formula, space group, system, functional, remark, result
a-GaZnO (Ga:Zn = 2:1), -, "O atom (neighbours Ga at 1.89 Å (which has 4 O), Ga at 1.95 Å (5 O), Zn at 2.08 Å (4 O), Ga at 2.09 Å (4 O); 3.67 Å from the defect) at an O vacancy holding two H (charge 0; as two H on metals; the missing O was bonded to 2 Ga and 2 Zn; nearest metals Zn at 1.7 Å, Ga at 2.0 Å, Ga at 2.2 Å, Zn at 2.4 Å and Zn at 3.5 Å)", r2SCAN, such values missed their lab check; a learned potential made the glass, C_Q(¹⁷O) 2.69 MHz; quadrupolar asymmetry parameter η_Q 0.72
antipolar Pbca polymorph of ZrO2 containing 6.25% scandium in its cation sublattice and 3.12% hydrogen in its anion sublattice, -, "relaxed lattice parameters and positions (zero stress), one Zr30Sc2O62H2 SQS, no configurational averaging", LDA, not checked against measurements, "shortest edge length of the pseudo-cubic unit cell 4.982 angstrom; b_pc (a_pc ≤ b_pc ≤ c_pc) 5.032 angstrom; max(a_pc, b_pc, c_pc) 5.200 angstrom"
a-GaZnO (Ga:Zn = 1:5), -, "O atom (bonded to 4 Zn; 3.67 Å from the defect) at an O vacancy (charge +2; the missing O was bonded to 1 Ga and 2 Zn; nearest metals Ga at 1.8 Å, Zn at 2.1 Å, Zn at 2.5 Å, Zn at 3.2 Å and Zn at 3.6 Å)", LAK on r²SCAN geometries, such values missed their lab check; a learned potential made the glass, C_Q(¹⁷O) 1.67 MHz
amorphous In-Zn oxide (In:Zn = 5:1), -, "O atom (bonded to 3 In and 1 Zn; 3.98 Å from the defect) (the higher in coupling of 2 such) at interstitial H (charge +1; as a hydroxyl; nearest metals In at 2.6 Å, In at 2.7 Å, In at 2.7 Å, In at 2.8 Å and In at 2.8 Å)", HSE06 on r²SCAN geometries, such values missed their lab check; a learned potential made the glass, C_Q(¹⁷O) 4.33 MHz
Pbcn HfO2 (010) slab in vacuum (6 cation layers), -, "Miller indices referred to a 4.9 × 5.7 × 5.2 Å cell, 2 H2O adsorbed per 25 Å² surface cell on each side", HSE06 on r²SCAN+rVV10 geometries, not checked against measurements; it may have no barrier to the lower form; only metastable, E_form from bulk monoclinic P21/c and free molecular H2O at 0 K 56.4 meV per cation
Si(100)-(2×1) surface made up of H–Si–Si–NH2 dimers with all NH2 groups on one side of the row, -, "band of the N-C stretch of CH2 bonded to C and N (mixed with the C-C stretch of CH3 bonded to C; wag of NH2 bonded to Hf and Si; the lower in wavenumber of 2 such; one mode per cell) at the reacting site after the step N-H* + Hf(NEtMe)4 → N-Hf(NEtMe)3* + HNEtMe, supercell cross-section 1.2 nm²", PBEsol, the product may have lower forms, harmonic wavenumber 862 cm-1
Ge(001)-(2×1)-H surface, -, "reaction GaCH3(g) + H* → GaH(CH3)* (insertion in a surface bond) at a surface Sn atom next to Ge, periodic surface cell, 2.56 nm²", rev-vdW-DF2//r²SCAN+rVV10, not checked against measurements, adsorption energy before reaction (negative if bound) -0.40 eV; reaction energy from separated reactants to product -1.38 eV
β-Ga2O3, -, "O self-interstitial next to H in an interstitial position, total spin moment of 1 μB in the 0 charge state and 0 μB in the -1 charge state, with a metastable structure in the -1 charge state", HSE06, one charge is never the lowest (negative U); such values missed their lab check, "reorganization energy in charge state 0, from the optimized geometry of charge state -1 1.71 eV; Huang–Rhys factor in charge state 0, starting from the geometry of charge state -1 50; ħΩ (charge 0, 0/-1 configuration coordinate) 30 meV; reorganization energy in charge state -1, from the optimized geometry of charge state 0 2.14 eV; Huang–Rhys factor in charge state -1, starting from the geometry of charge state 0 54; ħΩ (charge -1, 0/-1 configuration coordinate) 37 meV"
α-cristobalite SiO2(101) with 4.9 single silanols per nm², -, "band of the C-H stretch of CH bonded to two C and Hf (mixed with the O-H stretch of hydrogen-bonded OH bonded to Si; 11 modes per cell) at the reacting site after the step O-Hf(C5H5)2Cl* + H2O → O-Hf(C5H5)2(OH)* + HCl (earlier: HfCp2Cl2 binds at O-H and loses Cl as HCl), 1.6 nm² cell", r²SCAN+rVV10, the product may have lower forms, average bond length for the stretching mode 1.081 angstrom; longitudinal interatomic force constant (Cartesian IFC) of the bond 33.7 eV/Å²
alpha-Al2O3, R-3c, "H in an interstitial position next to Al-site La, charge 0, spin 1/2, about C1 symmetry, nucleus: O with 3 Al at 1.86 to 1.92 Å, 1 H at 2.01 Å and 1 La at 2.49 Å, 2.01 Å from the atom with the most spin", DD-PBE0 on HSE06 geometries, this charge is never the stable one, ¹⁷O Fermi contact term -52.8 MHz; electron–nuclear dipolar coupling constant T for ¹⁷O (A∥ = A_iso + 2T) -13.3 MHz; electric quadrupole interaction constant eQV_zz/h of O-17 2.99 MHz; N↑ − N↓ in the atom's Voronoi cell 0.072 electrons
the reaction H2* → 2 H* on Si-terminated PtSi(011) (axes b < a < c) precovered with 12.7 Pt per nm², -, 1.58 nm² cell, r²SCAN+rVV10//rev-vdW-DF2, the same calculation in rev-vdW-DF2 missed its lab check on clean surfaces' barriers; the surface itself rearranges; the layer rearranges into a lower form than its reference; it may split as it lands; the layer has a lower arrangement that the search missed; counts from the reactant's rearranged layer; the layer is metastable, activation energy from the adsorbed reactant 0.00 eV
amorphous In-Zn oxide (In:Zn = 1:5), -, "O atom (bonded to 4 Zn; 3.88 Å from the defect) at two interstitial H from a split H2 (charge 0; as one H on metal and a hydroxyl; the metals nearest to either H are Zn at 1.6 Å, Zn at 2.4 Å, Zn at 2.5 Å, In at 2.6 Å and In at 2.7 Å)", HSE06 on r²SCAN geometries, such values missed their lab check; a learned potential made the glass; includes a lasting rearrangement of the glass, C_Q(¹⁷O) 2.31 MHz
a-InZnO (In:Zn = 1:2), -, "O atom (bonded to 1 In and 3 Zn; 3.16 Å from the defect) at an O vacancy (charge +2; the missing O was bonded to 1 In and 3 Zn; nearest metals Zn at 2.5 Å, In at 2.8 Å, Zn at 2.9 Å, Zn at 3.0 Å and Zn at 3.1 Å)", HSE06 on r²SCAN geometries, such values missed their lab check; a learned potential made the glass, C_Q(¹⁷O) 2.09 MHz
β-Si3N4, P63/m, "Zn on Si's site, neutral, 2 unpaired electrons, 1e20 defects/cm³", HSE06 (partly with r²SCAN force constants) + T-matrix and Boltzmann transport, the same calculation in r2SCAN missed its lab check; leaves out scattering by the defect's spin or reorientation; this method makes the pure crystal's conductivity far too high; the force constants are rough, mean phonon scattering rate at 2 THz due solely to defect-induced IFC changes 2.2 ns⁻¹; mean phonon scattering rate at 3 THz due solely to defect-induced IFC changes 28 ns⁻¹; mean phonon scattering rate at 4 THz due solely to defect-induced IFC changes 44 ns⁻¹; mean phonon scattering rate at 6 THz due solely to defect-induced IFC changes 270 ns⁻¹; mean phonon scattering rate at 8 THz due solely to defect-induced IFC changes 200 ns⁻¹; mean phonon scattering rate at 12 THz due solely to defect-induced IFC changes 160 ns⁻¹
antiferrodistortive SrTiO3, -, "Ti-site Co, charge -1, spin 2, about C1 symmetry, nucleus: O with 1 Ti at 1.87 Å, 1 Co at 2.02 Å and 2 Sr at 2.66 to 2.67 Å, 2.02 Å from the atom with the most spin", DD-PBE0 on HSE06 geometries, the ground state is unsure; some of the distortion may be the host's own, ¹⁷O Fermi contact term -14.2 MHz; electron–nuclear dipolar coupling constant T for ¹⁷O (A∥ = A_iso + 2T) -2.52 MHz; electric quadrupole interaction constant eQV_zz/h of O-17 -1.73 MHz; N↑ − N↓ in the atom's Voronoi cell 0.111 electrons
aqueous-phase Si–C bond cleavage by H2O in a Si(OH)3-CH3 cluster model of low-k organosilicate glass, -, "1 further explicit water, in pure water, an alternative to the lowest path found, dissociative path", ωB97M-V/C-PCM//B3LYP-D4, "this method missed its lab check; rough, as a constrained structure stands in for a saddle", Gibbs free energy barrier at 25 °C (largest rise from the reactants or any preceding minimum) 232.2 kJ/mol
"bare Ge(100), with buckled dimers (p(2×2))", -, "band of the C-C stretch of CH3 bonded to C (mixed with the rock of CH3 bonded to N; the highest in wavenumber of 3 such; one mode per cell) at the reacting site after the step Hf(NEtMe)4 → Hf(NEtMe)3* + NEtMe*, 1.3 nm² cell", r²SCAN+rVV10, not checked against measurements; the product may have lower forms, out-of-plane IR intensity per cell 0.3 km/mol
bare Mo(110) surface, -, "band of the symmetric Mo-Si stretch of SiH bonded to three Mo (one mode per cell) at the reacting site before the step Cl* + SiH3* → SiH3Cl (earlier: SiH3Cl dissociates at its bond to Cl), supercell cross-section 1.1 nm²", r²SCAN+rVV10, not checked against measurements, out-of-plane IR intensity per cell 1.9 km/mol
pristine CoSi2(111) terminated by a complete Si–Co–Si triple layer, -, "surface Co atom (bonded to 7 Si, and to Br of the adsorbate; 0.5 Å below the adsorbate-free surface's top heavy atom; one of 2 alike) beside reacted SiBr4 (split into Br2Si (on Co and Si) and 2 × Br (on Co and Si)), surface concentration Γ = 0.91 nm⁻²", r²SCAN on r²SCAN+rVV10 geometries, other products may be lower, "Bader charge on Co in the ground state -0.89 e; net Bader charge of the core-ionized cobalt atom, core-hole charge included -0.62 e; peak-to-peak variation of the initial-state cobalt 2p3/2 shift among like atoms 0.07 eV"
the reaction HI* → H* + I* on Rh(111) precovered with 1.3 hfac per nm², -, "1.57 nm² cell, hfac: hexafluoroacetylacetonate", RPBE//rev-vdW-DF2, the saddle is mainly another motion than the bond's breaking, "activation energy from the adsorbed reactant 0.18 eV; E_a,rev (from separately adsorbed products) 1.90 eV"
Al substitution for Ni at the (111) TB in MnP-type NiSi, -, "Ni substitutional site, 2.5 Å off the boundary plane, 1 solute/1.14 nm²", r2SCAN, not checked against measurements, "segregation energy E_seg (zero: solute substituting in bulk NiSi, negative: bound) -0.30 eV"
CoAl, Pm-3m, "in shear on (123) along [11-1], other stresses relaxed", PBEsol, -, true shear stress τ at γ = 1.4% 1.48 GPa; true shear stress τ at γ = 3.5% 3.83 GPa; true shear stress τ at γ = 7% 7.43 GPa; true shear stress τ at γ = 10.5% 10.7 GPa; true shear stress τ at γ = 14% 13.6 GPa; true shear stress τ at γ = 17.5% 15.8 GPa
an extra Pt atom in amorphous HfO2, -, "charge +4, Fermi level at mid-gap, mean over cells' lowest sites", r2SCAN, not checked against measurements; a learned potential made the glass; the glass settled further in some cells, solution energy relative to bulk Pt 5.88 eV; solution energy relative to an isolated Pt atom 0.21 eV
interstitial boron in the Σ5 (210)[001] symmetrical tilt grain boundary of face-centred cubic Cu, -, "0.14 nm² of GB area per B atom, stretched perpendicular to the GB plane at 0 K, in-plane lattice parameters fixed, bicrystal of 30 sites, 3.6 Å minimum width, GBs 12 Å apart, strain measured from the undoped bicrystal length, tension taken as positive", PBEsol, -, stress along the loading direction at 18% strain 20.3 GPa; stress along the loading direction at 21% strain 21.4 GPa; stress along the loading direction at 24% strain 22.1 GPa; stress along the loading direction at 27% strain 22.6 GPa; stress along the loading direction at 28.5% strain 22.7 GPa
c-BN, -, "missing N atom next to B-site Be, lowest formation energy configuration for each q", HSE06, not checked against measurements, "minimum principal component of the elastic dipole tensor for q = 0 (positive = expansive) -1.8 eV; P_2 (q = 0), elastic dipole tensor eigenvalue with P_1 ≤ P_2 ≤ P_3 (positive for expansion) 2.4 eV; P_1 in the 0 charge state (elastic dipole principal values ordered P_1 ≥ P_2 ≥ P_3, positive for dilatation of the crystal) 2.4 eV"
Ta3N5, Cmcm, "Ta-site Sc, 4c Wyckoff site, 6 N neighbors at an average of 2.08 Å, chemical potentials referenced to the elemental phases (Δμ_i = 0)", rev-vdW-DF2 with HSE06 band edges, a lower state may be missing; not checked against measurements, formation energy ΔE_f with the Fermi level at the center of the bandgap 0.12 eV; defect charge state q (E_F at midgap) -2 e
amorphous InGaZnO4 with 6.9 OH per nm², -, "band of the Ti-Cl stretch of Cl bonded to Ti (mixed with the Ti-O stretch of OH bonded to Ga and Ti; the higher in wavenumber of 2 such; one mode per cell) at the reacting site after the step O-H* + TiCl4 → O-TiCl3* + HCl, 1.2 nm² cell", r²SCAN+rVV10, "one small patch, and a learned potential made the glass; the product may have lower forms", average bond length for the stretching mode 2.231 angstrom; longitudinal interatomic force constant (Cartesian IFC) of the bond 11.9 eV/Å²; fraction of the band's vibrational character from the assigned motion 56 %
zinc-blende InP, F-43m, "B on In's site next to interstitial H, charge -1, atom: B with 1 H at 1.21 Å and 3 P at 2.05 Å, part of the defect", r²SCAN ΔSCF, "such values missed their lab check, which had only other elements; one k-point can split like atoms by about 0.3 eV", "B 1s core-level shift with respect to B_In in the 0 charge state -1.20 eV; initial-state term of ΔE_B(B 1s) (reference: B on the In site, defect charge 0) -1.37 eV; final-state component of the B 1s CLS (vs. B_In with q = 0) 0.17 eV"
polar orthorhombic (Pca21) HfO2 with Mg on 6.25% of the cation sites and compensating vacancies on 3.12% of the O sites, -, "clamped to the polar phase's (001) plane at -2% biaxial strain, in its own lowest orientation, one quasi-random Hf30Mg2O62 cell", r²SCAN+rVV10, not checked against measurements, energy relative to the polar o-phase (Pca2_1) film -26.3 meV per formula unit
ordered Hf0.5Zr0.5O2, Pc, "Hf-site Al, total spin moment of 1 μB in the 0 charge state and 0 μB in the -1 charge state", HISS + one-dimensional multiphonon theory with HSE06 coupling, "the same atoms are lower as another defect; the host also self-traps holes; near or past the s-wave limit, so it only shows fast capture; such values missed their lab check badly, and real capture can be far faster", "direct non-radiative multiphonon capture cross-section for holes at 300 K, defect initially in charge state -1 3.5e-13 cm²"
a-InGaO (In:Ga = 2:1), -, "O atom (bonded to 2 In and 1 Ga; 2.60 Å from the defect) at an O vacancy holding one H (charge -1; as H on metal; the missing O was bonded to 2 In and 2 Ga; nearest metals In at 1.9 Å, Ga at 1.9 Å, Ga at 2.1 Å, In at 2.6 Å and Ga at 3.5 Å)", r2SCAN, "not checked against measurements; a learned potential made the glass; metals trap two of the electrons, and in HSE06 such forms are almost never as stable as charge +1; without the cell's charged background, about 0.2 eV higher per unit of positive charge; with the core hole its sign may differ", initial-state oxygen 1s core-electron binding energy minus its mean value in the film without defects 0.02 eV; initial-state O 1s core-level shift (CLS) from the same atom's binding energy in the pristine structure 0.01 eV
elementary step Ir(CH2CHCH2)2* + * → Ir(CH2CHCH2)(CH2CHCH)* + H* on Ir(111), -, -, rev-vdW-DF2, -, q_Bader(ads) at the TS -0.13 e